Br6 In1 K2 V1 (space group P1̄, No. 2) by r2SCAN+U+rVV10 => distance between the nearest vanadium and bromine atoms 2.52 Å, distance between the nearest indium and bromine atoms 3.06 Å, distance between the nearest potassium and bromine atoms 3.31 Å